| crystal | space group | case | functional | remark | result |
|---|---|---|---|---|---|
| tetragonal LaCu$_{2}$BiO$_{2}$Se$_{2}$ | P4mm | indium substituting for bismuth, 1 out of 4 | hybrid DFT (HSE06) | - | computed widest DOS gap near the Fermi level E$_{F}$ 1.029 eV; computed energy gap between occupied and unoccupied states 1.029 eV |
| TiSn2TaSe8 | C2/m | neutral Sn interstitial, 24-atom cell | r2SCAN+D3(BJ) | - | maximum atomic displacement in the host lattice 0.403 angstrom |
| rhombohedral Rh$_{2}$ZnSn$_{4}$ | R$\bar{3}$m | - | DFT (PBEsol) | - | bulk modulus B$_{0}$ 95 GPa |
| hexagonal NdCuSi | P6$_{3}$/mmc | - | PBEsol+U+D3(BJ) | - | average DOS within approximately ±0.2 eV of the Fermi level 0.456 states/eV per atom; spin polarization P close to the Fermi level 43.63 %; largest local spin magnetic moment μ$_{spin}$ 3.014 μ_B |
| hexagonal Zr$_{3}$TiWSi$_{3}$ | P$\bar{6}$c2 | hafnium substituting for zirconium, 1 out of 12 | DFT (LDA) | doubtful: it includes the strain energy of another functional's geometry | substitutional energy 0.1 eV |
| tetragonal ordered Sc$_{3}$Ga$_{0.25}$Al$_{0.75}$ | P4/mmm | neutral aluminum vacancy defect (site 2 of 2), 32-atom host supercell | optPBE-vdW | - | average DOS within approximately ±0.4 eV of the Fermi level 1.491 states/eV per atom |
| Cd3SSeTe | P63mc | O substituting for S, 1 in 6 | hybrid DFT (HSE06) | - | computed energy gap between occupied and unoccupied states 0.576 eV |
| (110) cubic ZrCoNiSn surface | F$\bar{4}$3m | film thickness 6.6 Å | DFT (PBEsol) | - | work function 4.0 eV |
| rhombohedral SrB$_{2}$MnO$_{6}$ | R$\bar{3}$ | neutral antisite manganese on the strontium sublattice, 40-atom host supercell | DFT (PBEsol) | - | total spin moment per cell 17 μ_B; largest local spin magnetic moment μ$_{spin}$ 4.497 μ_B |
| orthorhombic Ca$_{3}$TaN$_{3}$ | Cmcm | - | DFT (PBEsol) | - | electron band mass 0.69 mₑ |
| monoclinic NbVSb$_{4}$ | Cm | titanium substituting for niobium, 1 out of 6 | optB88-vdW | doubtful: it includes the strain energy of another functional's geometry | substitutional energy -0.4 eV |
| hexagonal Sc$_{3}$SnN$_{2}$ | P6$_{3}$/mmc | - | DFT (LDA) | - | average DOS within approximately ±0.4 eV of the Fermi level 0.262 states/eV per atom |
| hexagonal CaZnGe | P6$_{3}$/mmc | copper substituting for zinc, 1 out of 8 | DFT (r2SCAN) | - | lattice parameter along the a axis 4.233 angstrom; unit-cell edge length c 8.342 angstrom; average bond length at the dopant site (3 nearest neighbors) 2.403 angstrom; ΔV/V (per-atom volumes) -0.205 % |
| orthorhombic Ti$_{2}$Rh | Cmcm | neutral titanium vacancy defect (next to 4 Rh and 10 Ti), 36-atom host supercell | hybrid DFT (HSE06) | - | average DOS within approximately ±0.4 eV of the Fermi level 0.578 states/eV per atom |
| (100) tetragonal Cs$_{2}$CuAuCl$_{6}$ surface | I4/mmm | film thickness 3.6 Å | hybrid DFT (HSE06) | - | surface energy γ 0.1 J/m^2 |
| orthorhombic SrHfO$_{3}$ | Cmcm | iridium substituting for strontium (4-fold site), 1 out of 8 | DFT (r2SCAN) | doubtful: two programs disagree under PBEsol | largest local spin magnetic moment μ$_{spin}$ 2.059 μ_B |